crystal  space group  case  method  result
1T-ZrTe2  P-3m1  Ta substituting for Zr, 1 in 9  r²SCAN+D3(BJ)  cell length a 3.946 angstrom; c-axis lattice parameter 6.742 angstrom; doped-site bond distance d_avg, averaged over the 6 nearest neighbours 2.821 angstrom; ΔV/V (per-atom volumes) -1.564 %
B8 magnesium telluride  -  Be(Mg), 5.56% Be doping  HSE06  cell length a 4.206 angstrom; c-axis lattice parameter 6.828 angstrom; doped-site bond distance d_avg, averaged over the 6 nearest neighbours 2.821 angstrom; ΔV/V (per-atom volumes) 0.293 %
NbPd2  Immm  W substituting for Nb, 20% W  r2SCAN  cell length a 2.813 angstrom; unit cell dimension b 3.933 angstrom; c-axis lattice parameter 8.364 angstrom; doped-site bond distance d_avg, averaged over the 12 nearest neighbours 2.773 angstrom; ΔV/V (per-atom volumes) -1.017 %
WReS4  P-1  -  r²SCAN+D3(BJ)  cell length a 6.434 angstrom; unit cell dimension b 6.434 angstrom; c-axis lattice parameter 6.473 angstrom; D_calc 7.428 g/cm3; mean nearest-neighbor separation 2.381 angstrom; mean interlayer distance 6.165 angstrom
HfNH  F-43m  As(N), 5% As doping  HSE06  cell length a 4.985 angstrom; doped-site bond distance d_avg, averaged over the 4 nearest neighbours 2.478 angstrom; ΔV/V (per-atom volumes) 3.333 %
AuAl  I4/mcm  Si(Al), sublattice concentration 1/16  r2SCAN  cell length a 8.722 angstrom; c-axis lattice parameter 4.785 angstrom; doped-site bond distance d_avg, averaged over the 6 nearest neighbours 2.563 angstrom; ΔV/V (per-atom volumes) -0.668 %
Ti2WAl  Fm-3m  Hf(Ti), sublattice concentration 1/16  r2SCAN  cell length a 6.360 angstrom; doped-site bond distance d_avg, averaged over the 8 nearest neighbours 2.807 angstrom; ΔV/V (per-atom volumes) 1.084 %
Hf3Pd2NiGaAl2  Amm2  -  r2SCAN  cell length a 3.451 angstrom; unit cell dimension b 12.20 angstrom; c-axis lattice parameter 7.097 angstrom; D_calc 10.34 g/cm3; mean nearest-neighbor separation 2.616 angstrom; shortest nearest-neighbor distance 2.451 angstrom